First-principles data

Calculations on TiVO₄ (space group I4̄m2) (+2.4% biaxial strain parallel to (110), zero out-of-plane strain) with DFT (PBEsol) yield a ⟨d_NN⟩ of 1.939 Å, a shortest center-to-vertex distance in the V coordination polyhedron of 1.933 Å and a longest V–X distance (X = first-shell neighbor) of 1.943 Å.